Calculated properties

With DFT-PBE, we obtain for LiVO2 in I41/amd (uniaxial [110] strain of -1.2%) a V/N of 8.8 Å³ per atom.